Computed values

We ran LAK on r2SCAN geometries on an O atom (bonded to 1 In, 1 Ga and 1 Zn; to 1 In, 1 Ga and 2 Zn without the defect; 2.30 Å from the defect) at an O vacancy (charge +2; the missing O was bonded to 2 In and 1 Ga; nearest metals In at 2.1 Å, In at 2.4 Å, Ga at 2.8 Å, Ga at 3.1 Å and Zn at 3.3 Å) in In-Ga-Zn oxide (amorphous, 2:3:1 metal atomic ratio) (remark: such values missed their lab check; a learned potential made the glass; includes a lasting rearrangement of the glass) and found that its ¹⁷O quadrupolar coupling constant C_Q is 4.18 MHz.
We ran HSE06 on r2SCAN geometries on an O atom (bonded to 2 Ga and 1 Zn; 3.99 Å from the defect) at interstitial H (charge -1; as a hydroxyl; nearest metals Ga at 2.4 Å, Zn at 2.6 Å, Zn at 2.7 Å, Zn at 3.1 Å and Ga at 3.2 Å) in Ga-Zn-O in the amorphous phase (Ga:Zn at. ratio 2:1) (remark: such values missed their lab check; a learned potential made the glass; metals trap two of the electrons) and found that its ¹⁷O quadrupolar coupling constant C_Q is 4.75 MHz.
We ran r2SCAN meta-GGA on an O atom (bonded to 1 In, 1 Ga and 2 Zn; 2.74 Å from the defect) at interstitial H (charge -1; as H on metal; nearest metals Ga at 1.8 Å, In at 1.9 Å, Ga at 3.1 Å, Ga at 3.3 Å and Ga at 3.3 Å) in In-Ga-Zn oxide (amorphous, 1:3:2 metal atomic ratio) (remark: such values missed their lab check; a learned potential made the glass; usually not the lowest form at this charge; includes a lasting rearrangement of the glass) and found that its ¹⁷O quadrupolar coupling constant C_Q is -1.91 MHz and its quadrupole asymmetry parameter η is 0.69.
When an O atom (bonded to 3 In; 2.33 Å from the defect) at an O vacancy with one H 2.8 Å away (charge -1; as H on metal; the missing O was bonded to 3 In; the metals nearest to the vacant site are In at 1.5 Å, In at 1.9 Å, In at 2.3 Å, In at 2.8 Å and In at 3.4 Å) in In-Zn-O in the amorphous phase (In:Zn at. ratio 5:1) is calculated with LAK on r2SCAN geometries (remark: such values missed their lab check; a learned potential made the glass; metals trap two of the electrons, and in HSE06 such forms are almost never as stable as charge +1), the ¹⁷O quadrupolar coupling constant C_Q is 4.97 MHz.
When an O atom (bonded to 3 Ga at 1.84 to 1.96 Å) in Ga-Zn-O in the amorphous phase (Ga:Zn at. ratio 1:2) (non-defective cell, melt-quench realization 4) is calculated with LAK on r2SCAN geometries (remark: such values missed their lab check; a learned potential made the glass), the ¹⁷O quadrupolar coupling constant C_Q is 3.65 MHz.
We ran LAK on r2SCAN geometries on an O atom (bonded to 1 In, 1 Ga and 1 Zn; 2.81 Å from the defect) at interstitial H (charge -1; as H on metal; nearest metals Ga at 1.6 Å, In at 2.1 Å, In at 2.9 Å, Zn at 3.4 Å and Ga at 3.7 Å) in amorphous In-Ga-Zn oxide (In:Ga:Zn = 2:1:3) (remark: such values missed their lab check; a learned potential made the glass; usually not the lowest form at this charge; includes a lasting rearrangement of the glass) and found that its ¹⁷O quadrupolar coupling constant C_Q is 4.50 MHz.
When an O atom (bonded to 3 In and 1 Zn; 2.77 Å from the defect) at an O vacancy (charge +2; the missing O was bonded to 4 In; nearest metals In at 2.3 Å, In at 2.4 Å, In at 2.5 Å, In at 2.6 Å and Ga at 3.5 Å) in amorphous In-Ga-Zn oxide (In:Ga:Zn = 3:1:2) is calculated with LAK on r2SCAN geometries (remark: such values missed their lab check; a learned potential made the glass), the ¹⁷O quadrupolar coupling constant C_Q is 3.36 MHz.
We ran LAK on r2SCAN geometries on an O atom (bonded to 3 Ga; 2.82 Å from the defect) at an O vacancy (charge 0; the missing O was bonded to 3 Ga; nearest metals Ga at 1.5 Å, Ga at 1.8 Å, Ga at 2.4 Å, Ga at 2.9 Å and In at 3.6 Å) in In-Ga-O in the amorphous phase (In:Ga at. ratio 1:5) (remark: such values missed their lab check; a learned potential made the glass) and found that its ¹⁷O quadrupolar coupling constant C_Q is 4.76 MHz.
We ran r2SCAN meta-GGA on an O atom (bonded to 3 In; 2.80 Å from the defect) at an O vacancy holding one H (charge +1; as H on metal; the missing O was bonded to 2 In and 2 Zn; nearest metals Zn at 2.2 Å, Zn at 2.3 Å, In at 2.3 Å, In at 2.6 Å and In at 3.0 Å) in In-Zn-O in the amorphous phase (In:Zn at. ratio 2:1) (remark: such values missed their lab check; a learned potential made the glass) and found that its ¹⁷O quadrupolar coupling constant C_Q is 5.57 MHz and its quadrupole asymmetry parameter η is 0.17.
We ran r2SCAN meta-GGA on an O atom (bonded to 3 Ga; 2.60 Å from the defect) at interstitial H (charge -1; as H on metal; nearest metals Ga at 1.6 Å, Ga at 2.8 Å, Ga at 2.9 Å, Ga at 3.0 Å and Ga at 3.2 Å) in amorphous Ga2O3 (remark: such values missed their lab check; a learned potential made the glass; usually not the lowest form at this charge) and found that its ¹⁷O quadrupolar coupling constant C_Q is 5.58 MHz and its quadrupole asymmetry parameter η is 0.67.
When an O atom (bonded to 4 In; 3.11 Å from the defect) at interstitial H (charge +1; as a hydroxyl; nearest metals In at 2.4 Å, In at 2.6 Å, In at 2.6 Å, In at 2.8 Å and In at 2.9 Å) in In-Ga-O in the amorphous phase (In:Ga at. ratio 3:1) is calculated with r2SCAN meta-GGA (remark: such values missed their lab check; a learned potential made the glass), the ¹⁷O quadrupolar coupling constant C_Q is 1.78 MHz and the quadrupole asymmetry parameter η is 0.44.
We ran r2SCAN meta-GGA on an O atom (bonded to 4 Ga; to 3 Ga without the defect; 3.07 Å from the defect) at an O vacancy (charge 0; the missing O was bonded to 3 Ga and 1 Zn; nearest metals Ga at 1.6 Å, Ga at 1.8 Å, Ga at 2.1 Å, Zn at 2.7 Å and Ga at 3.5 Å) in Ga-Zn-O in the amorphous phase (Ga:Zn at. ratio 5:1) (remark: such values missed their lab check; a learned potential made the glass; the sign means little, as η is near 1) and found that its ¹⁷O quadrupolar coupling constant C_Q is 2.36 MHz and its quadrupole asymmetry parameter η is 0.91.
We ran r2SCAN meta-GGA on an O atom (bonded to 1 In and 3 Zn; 2.99 Å from the defect) at an O vacancy holding two H (charge 0; as two H on metals; the missing O was bonded to 2 In and 1 Zn; nearest metals Zn at 1.8 Å, In at 1.9 Å, In at 2.4 Å, In at 3.1 Å and Zn at 3.6 Å) in In-Zn-O in the amorphous phase (In:Zn at. ratio 1:2) (remark: such values missed their lab check; a learned potential made the glass) and found that its ¹⁷O quadrupolar coupling constant C_Q is 2.90 MHz and its quadrupole asymmetry parameter η is 0.48.
When an O atom (bonded to 1 In and 2 Ga; to 1 In, 2 Ga and 1 Zn without the defect; 2.42 Å from the defect) at an O vacancy (charge +2; the missing O was bonded to 1 In, 1 Ga and 1 Zn; nearest metals Ga at 2.4 Å, In at 2.5 Å, Zn at 2.6 Å, Ga at 2.8 Å and Zn at 3.3 Å) in low-density amorphous InGaZnO4 (5.24 g/cm³) is calculated with LAK on r2SCAN geometries (remark: such values missed their lab check; a learned potential made the glass), the ¹⁷O quadrupolar coupling constant C_Q is 4.43 MHz.
When an O atom (bonded to 2 In and 1 Ga; 2.61 Å from the defect) at an O vacancy with one H 3.3 Å away (charge -1; as H on metal; the missing O was bonded to 1 In and 2 Ga; the metals nearest to the vacant site are In at 1.5 Å, Ga at 1.7 Å, Ga at 2.7 Å, Ga at 3.5 Å and In at 3.7 Å) in amorphous In-Ga oxide (In:Ga = 1:1) is calculated with r2SCAN meta-GGA (remark: such values missed their lab check; a learned potential made the glass; metals trap two of the electrons, and in HSE06 such forms are almost never as stable as charge +1), the ¹⁷O quadrupolar coupling constant C_Q is 4.34 MHz and the quadrupole asymmetry parameter η is 0.81.
We ran r2SCAN with semicore states on an O atom (bonded to 3 In at 2.11 to 2.14 Å) in In-Zn-O in the amorphous phase (In:Zn at. ratio 1:1) (non-defective cell, melt-quench realization 6) (remark: such values missed their lab check; a learned potential made the glass) and found that its ¹⁷O quadrupolar coupling constant C_Q is 4.13 MHz.